Computed values

## cubic Ag₂HgCl₄ (Fd3̄m, cubic)
HSE results
calculated minimum vertical gap between the valence and conduction bands: 2.18 eV
calculated energy gap including spin-orbit interaction: 2.16 eV

## rhombohedral Y₆Zr₃O₁₃Cl₂F₂ (R3̄m, rhombohedral)
HSE results
calculated minimum vertical gap between the valence and conduction bands: 3.89 eV

## beta-stannous sulfide (Cmcm, orthorhombic)
HSE results
calculated minimum vertical gap between the valence and conduction bands: 1.11 eV
measured: SnS (orthorhombic, Pnma): smallest direct gap = 1.3 eV (approximate)

## monoclinic NbReO₆ (P2₁, monoclinic)
HSE results
calculated minimum vertical gap between the valence and conduction bands: 3.48 eV
calculated energy gap including spin-orbit interaction: 3.21 eV

## monoclinic Sr₂Al₄PoTe₇ (C2, monoclinic)
HSE results
calculated minimum vertical gap between the valence and conduction bands: 2.05 eV

## trigonal In₂Ge₂S₅ (P3̄m1, trigonal)
HSE results
calculated minimum vertical gap between the valence and conduction bands: 1.19 eV

## tetragonal Tl₂Zn₃Se₄ (P4̄m2, tetragonal)
HSE results
calculated minimum vertical gap between the valence and conduction bands: 1.65 eV

## monoclinic InSeS (P2₁/c, monoclinic)
HSE results
calculated minimum vertical gap between the valence and conduction bands: 2.41 eV
calculated energy gap including spin-orbit interaction: 2.08 eV

## triclinic GaAl₄Cr₂V₅O₁₈ (P1̄, triclinic)
r2SCANh results
calculated minimum vertical gap between the valence and conduction bands: 1.89 eV
crystallographic density Dx: 4.85 g/cm^3
energy relative to the most stable decomposition products: 25 meV per atom

## hexagonal WSi2 (P6222)
HSE results
calculated minimum vertical gap between the valence and conduction bands: 1.15 eV
crystallographic density Dx: 10.00 g/cm^3
energy relative to the most stable decomposition products: 72 meV per atom
measured: density = 10.12 g/cm³ (CrSi2 type (C40), X-ray density)

## Mg2HfSn3I14 (P1)
HSE results
calculated minimum vertical gap between the valence and conduction bands: 2.43 eV
calculated energy gap including spin-orbit interaction: 2.25 eV
crystallographic density Dx: 4.38 g/cm^3
energy relative to the most stable decomposition products: 26 meV per atom

## monoclinic Mg₂CdSe₃ (Cc, monoclinic)
HSEsol results
calculated minimum vertical gap between the valence and conduction bands: 2.79 eV
calculated energy gap including spin-orbit interaction: 2.66 eV
crystallographic density Dx: 4.15 g/cm^3
energy relative to the most stable decomposition products: 21 meV per atom